defect chalcopyrite ZnGa2S4 (I-4); an optimally tuned hybrid (PBE-based, with a spin-orbit correction); calculated lowest direct band gap minus fundamental band gap from the optimally tuned hybrid: 0.00 eV
La3Ni4P4O2 (I4/mmm), interstitial N; r2SCAN meta-GGA; effective volume of one added nitrogen atom: 9.8 Å3; Δμ_tot of the cell upon incorporation of a single N atom: 0.00 μB